Computed values

[ωB97M-V//ωB97X-D3(BJ)] gas-phase dissociation BBr3(PMe3)⁻ (in loosely held pieces) → BBr3⁻ + PMe3 (remark: not checked against measurements): energy of dissociation at 0 K = 1.10 eV
[ωB97M-V//ωB97X-D3(BJ)] gas-phase dissociation AlMe2(NMe3)⁻ → AlMe2⁻ + NMe3 (remark: not checked against measurements): energy of dissociation at 0 K = 0.26 eV